| crystal | case | functional | remark | lower limit of log10 r_uptake(Mo(110)) − log10 r_uptake(Si3N4) at 150 °C | upper bound on log10 of the uptake-rate ratio, Mo(110) to Si3N4, at 150 °C |
|---|---|---|---|---|---|
| bare Mo(110) against amorphous Si3N4 having 4.3 NH2 and 4.3 NH sites per nm² | initial uptake of Mo(C6H6)2 after the inhibitor acetic acid (100 Pa; a full layer wherever it stays), p_precursor = 10 Pa | transition-state theory on rev-vdW-DF2//r2SCAN+rVV10 (no better than guessing on published processes) | this method missed its lab check on sticking probabilities; first steps on ideal surfaces, not a film's selectivity; one patch of a glass that a learned potential made; the limits are for a further step that takes 1 s or no time; the slab has a lower form; this approach missed its lab check on selectivity; uptake on Si3N4 is rough | -13.9 | -3.9 |